| Formula | Space group | System | Functional | Result | measured |
|---|---|---|---|---|---|
| tetragonal rutile VO2 | - | uniaxial [110] strain of +2.4% | DFT-r2SCAN | ⟨ε⊥⟩ -0.300 % | - |
| BiAsO4 | I4_1/amd, #141 | with the lattice vectors of BiTaO4 | DFT-HSE06 | photon energy at which the absorption coefficient reaches 10 μm⁻¹ 4.601 eV; reflectivity R(λ = 589 nm) 11.84 %; RI at 589 nm 2.049; optical extinction coefficient at a wavelength of 589 nm 0.000; RI at 193 nm 2.122; optical extinction coefficient at a wavelength of 193 nm 1.125 | unstrained BiAsO4 (β, I41/a): refractive index 2.2 (at 589 nm, only one index listed) |